{"compound": "2D heterostructure zirconium nitride chloride/tin diselenide", "method": "r²SCAN+rVV10", "interface binding energy [meV/Å²]": 12.0, "separation between the two sheets [angstrom]": 3.47, "interfacial dipole [eV]": -0.0540}
{"compound": "2D heterostructure MoSeTe/WSTe", "method": "r²SCAN+rVV10", "interface binding energy [meV/Å²]": 17.8, "separation between the two sheets [angstrom]": 3.99, "interfacial dipole [eV]": 0.0289}
{"compound": "2D heterostructure tin disulfide/In2Se3-oct", "method": "r²SCAN+rVV10", "interface binding energy [meV/Å²]": 12.3, "separation between the two sheets [angstrom]": 3.45, "interfacial dipole [eV]": -0.0308}
{"compound": "Mo0.75W0.25Se2 on WSSe", "method": "r²SCAN+rVV10", "interface binding energy [meV/Å²]": 17.6, "separation between the two sheets [angstrom]": 3.54, "interfacial dipole [eV]": 0.0422}
{"compound": "InSe on MoSe2", "method": "r²SCAN+rVV10", "interface binding energy [meV/Å²]": 14.1, "separation between the two sheets [angstrom]": 3.52, "interfacial dipole [eV]": 0.0161}
{"compound": "2D heterostructure boron nitride/lead iodide", "method": "r²SCAN+rVV10", "interface binding energy [meV/Å²]": 11.4, "separation between the two sheets [angstrom]": 3.57, "interfacial dipole [eV]": -0.0887}
{"compound": "2D heterostructure yttrium oxyiodide/Mo0.5W0.5Te2", "method": "r²SCAN+rVV10", "interface binding energy [meV/Å²]": 13.3, "separation between the two sheets [angstrom]": 3.88, "interfacial dipole [eV]": -0.0783}
{"compound": "2D heterostructure lead iodide/bismuth telluroiodide", "method": "r²SCAN+rVV10", "interface binding energy [meV/Å²]": 8.91, "separation between the two sheets [angstrom]": 3.75, "interfacial dipole [eV]": -0.00936}